Task: estimate the vdW-DF2 result for SnCl4 on clean Cu(111) (coverage 1.14 per nm², reacted: split into SnCl2 (on Cu) and 2 × Cl (on Cu), 2 Sn-Cl bonds opened).
Answer: shortest bond from adsorbate Sn to surface Cu 2.77 Å